We ran rev-vdW-DF2 on the Si<sub>2</sub>Cl<sub>6</sub>/CoSi(100) adsorption system (Co/Si-terminated, precovered with 13.7 Si atoms nm⁻²) (1.17 nm² cell) (remark: this method missed its lab check on clean surfaces; an adsorbed state may be short-lived; it binds differently on the clean surface) and found that its change in adsorption energy from the clean surface (positive if weaker) is 1.13 eV.
When CH<sub>3</sub>CHOH on the (0001) surface of ruthenium precovered with 9.8 CO species per nm² (1.02 nm² cell) is calculated with r²SCAN+rVV10//rev-vdW-DF2 (remark: the same calculation in rev-vdW-DF2 missed its lab check on clean surfaces; includes a transfer of charge that depends on the cell, and is probably overstated; it binds differently on the clean surface), the change in adsorption energy from the clean surface (positive if weaker) is 0.27 eV.